| Crystal | System | Theory | Remark | Result |
|---|---|---|---|---|
| a-HfO2 with an OH site density of 6.7 sites/nm² | HfCl4 adsorbed on a full inhibitor layer of pinacolborane (bound by HBpin + H* → BC6H12O2* + H2; 3.3 per nm²), slab cell with a surface area of 1.19 nm² | ωB97M-V//r2SCAN+rVV10 | not checked against measurements; one patch of a glass that a learned potential made | energy of molecular adsorption, with negative values meaning bound -0.50 eV |
| bare Ir(111) slab | reaction RuCp2 → C10H9Ru* + H* (by C-H scission; RuCp2 = bis(cyclopentadienyl)ruthenium), slab cell with a surface area of 1.02 nm² | optB88-vdW//r2SCAN+rVV10 | r2SCAN+rVV10 missed its lab check on barriers; a higher saddle may lie on the way | apparent activation energy relative to the separated reactants -0.53 eV |
| bare W(110) | bis(diethylamino)silane adsorbed on a full inhibitor layer of aniline (bound by aniline → C6H6N* + ½ H2; 2.7 per nm²), 1.48 nm² cell | rev-vdW-DF2//r2SCAN+rVV10 | not checked against measurements | energy of molecular adsorption, with negative values meaning bound -0.76 eV |
| bare Cu(111) slab | reaction Ru(EtCp)2 → C14H17Ru* + H* (by C-H scission; Ru(EtCp)2 = bis(ethylcyclopentadienyl)ruthenium) at a full inhibitor layer of butyltrihydroxysilane (bound by Si(nBu)(OH)3 → SiC4H11O3* + ½ H2; 5.4 per nm²), at a gas pressure of 10 Pa, in a 1.48 nm² simulation cell | transition-state theory on optB88-vdW//r2SCAN+rVV10 | not checked against measurements; a surface atom is drawn up, over an unknown barrier; from a constrained structure, not a true saddle; the reference layer relaxed to a lower form; with estimated vibrations | kB T² d ln k/dT for the reaction from the adsorbed state at 250 °C 3.49 eV; log10[k(250 °C)/s⁻¹] for the adsorbed precursor state reacting -19.8; log10 of the reaction probability at 250 °C -32.4 |
| Mo(110) with a (2×1) overlayer of 0.5 ML O in threefold hollow sites | reaction Hf(NEtMe)4 → C12H31HfN4* + H* (by C-H scission, on the surface's metal atoms; Hf(NEtMe)4 = tetrakis(ethylmethylamido)hafnium), slab cell with a surface area of 1.12 nm² | r2SCAN+rVV10 | crowded by its periodic images; other bonds change too | dTS(C–H) of the bond cleaved in the reaction 1.37 Å; lower bound on the imaginary frequency of the transition state 336 1/cm; zero-point energy difference between the transition state and the separated reactants -0.01 eV |
| amorphous MoO3 with 4.1 × 10¹⁴ OH/cm² (model of Mo native oxide) | tetrakis(dimethylamido)hafnium adsorbed on a full inhibitor layer of pyridine (bound by pyridine → C5H4N* + H*; 2.0 per nm²), at a gas pressure of 10 Pa, in a 1.46 nm² simulation cell | transition-state theory on HSE06-D3(BJ)//r2SCAN+rVV10 | not checked against measurements; its electronic state is in doubt; one patch of a glass that a learned potential made; with estimated vibrations | log10(θ) at adsorption-desorption equilibrium for the intact molecule, 250 °C, reactions ignored -6.1 |
| silicon (100) surface, 2×1 dimer reconstruction, with one chlorine atom on each dimer atom | reaction Cl* + Si3H8 → SiH3* + SiH2(SiH3)Cl, slab cell with a surface area of 1.18 nm² | rev-vdW-DF2//r2SCAN+rVV10 | not checked against measurements; other bonds change too | final-state energy with products adsorbed, relative to reactants at infinite separation -0.52 eV; ΔE, separated reactants → separated products -0.24 eV; ΔE_des (gaseous product) 0.29 eV |
| TiN(100) (clean surface) | reaction Mo(cht)(CO)3 → Mo(cht)(CO)2* + CO* (Mo(cht)(CO)3 = tricarbonyl(cycloheptatriene)molybdenum) at a full inhibitor layer of trimethoxy(propyl)silane (bound by Si(nPr)(OMe)3 → SiC5H13O2* + CH3O*; 1.7 per nm²), at a gas pressure of 10 Pa, in a 1.78 nm² simulation cell | transition-state theory on r2SCAN+rVV10 | not checked against measurements; the top may be a constrained point on the way into the layer; with estimated vibrations | log10 of the prefactor of the reaction from the adsorbed state in s⁻¹ at 250 °C 13.1; log10[k(250 °C)/s⁻¹] for the adsorbed precursor state reacting -2.3 |
| bare Ru(0001) slab | reaction MoO2(acac)2 → C10H13MoO6* + H* (by C-H scission; MoO2(acac)2 = bis(acetylacetonato)dioxomolybdenum), slab cell with a surface area of 1.57 nm² | rev-vdW-DF2//r2SCAN+rVV10 | r2SCAN+rVV10 missed its lab check on barriers; a bond of the adsorbed molecule is much longer than in the gas; a structure isn't fully relaxed | Ea from the adsorbed state 0.13 eV |
| amorphous Si3N4 surface with 4.3 NH2 nm⁻² and 4.3 NH nm⁻² | reaction [C2H4S2]H* + Ru(EtCp)2 → [C2H4S2]Ru(EtCp)* + EtCpH (Ru(EtCp)2 = bis(ethylcyclopentadienyl)ruthenium) at a full inhibitor layer of 1,2-ethanedithiol (bound by ethanedithiol + NH2* → C2H5S2* + NH3; 3.4 per nm²), less one molecule per cell,, slab cell with a surface area of 1.16 nm² | r2SCAN+rVV10 | not checked against measurements; its edge-sharing tetrahedra may be unusually reactive; one patch of a glass that a learned potential made; the reference layer relaxed to a lower form; the slab has a lower form | final-state energy with products adsorbed, relative to reactants at infinite separation -0.30 eV; ΔE, separated reactants → separated products 1.80 eV |
| bare Pt(111) | reaction Ru(acac)3 → C15H20O6Ru* + H* (by C-H scission; Ru(acac)3 = tris(acetylacetonato)ruthenium), 1.67 nm² cell | r2SCAN+rVV10 | - | lower bound on the imaginary frequency of the transition state 847 1/cm; zero-point energy difference between the transition state and the separated reactants -0.18 eV |
| wurtzite-structure (B4) CoO(0001) with 5.7 bridging OH per nm², standing in for the native oxide of cobalt | reaction O-H* + Ru(tmm)(CO)3 → O-Ru(CO)3(tmm·H)* (Ru(tmm)(CO)3 = tricarbonyl(trimethylenemethane)ruthenium) at a full inhibitor layer of (dimethylamino)trimethylsilane (bound by SiMe3(NMe2) + H* → SiC3H9* + C2H7N; 2.8 per nm²), less one molecule per cell,, at a gas pressure of 10 Pa, in a 1.40 nm² simulation cell | transition-state theory on r2SCAN+rVV10 | not checked against measurements; the product can fall back, so it assumes a further step that takes 1 s; with estimated vibrations | log10(net TOF / s⁻¹) at 150 °C, without competing reactions -10.7; log10(net TOF / s⁻¹) at 250 °C, without competing reactions -11.3; log10(net TOF / s⁻¹) at 350 °C, without competing reactions -11.7 |
| Al2O3 (amorphous, 7.2 surface F per nm²) | reaction Mo(PhEt)2 → Mo(PhEt)* + PhEt (Mo(PhEt)2 = bis(ethylbenzene)molybdenum), slab cell with a surface area of 2.22 nm² | r2SCAN+rVV10 | this method missed its lab check on barriers; a higher saddle may lie on the way; a lower path may exist; a structure isn't fully relaxed; one patch of a glass that a learned potential made; the saddle covers only part of the step; the slab has a lower form | apparent activation energy relative to the separated reactants 1.03 eV |
| a-SiO2 with an OH site density of 4.1 sites/nm² | tricarbonyl(trimethylenemethane)ruthenium adsorbed on a full inhibitor layer of benzoic acid (bound by PhCOOH + OH* → C7H5O2* + H2O; 3.4 per nm²), slab cell with a surface area of 1.45 nm² | transition-state theory on ωB97M-V//r2SCAN+rVV10 | not checked against measurements; one patch of a glass that a learned potential made; the slab has a lower form; with estimated vibrations | Arrhenius parameter Ea of molecular desorption at 250 °C 0.59 eV; log10 of the molecular desorption rate constant in s⁻¹ at 150 °C 10.5; log10 of the molecular desorption rate constant in s⁻¹ at 250 °C 11.9; log10 of the molecular desorption rate constant in s⁻¹ at 350 °C 12.8 |
| bare NiSi(010) slab cut from the Pnma cell with b as its shortest edge | reaction MoO2Cl2 → MoOCl2* + O*, slab cell with a surface area of 1.13 nm² | optB88-vdW//r2SCAN+rVV10 | r2SCAN+rVV10 missed its lab check on barriers; a structure isn't fully relaxed; includes a rearrangement of the surface; other bonds change too; the adsorbed molecule has a nearly broken bond; the slab has a lower form | Ea from the adsorbed state 1.45 eV |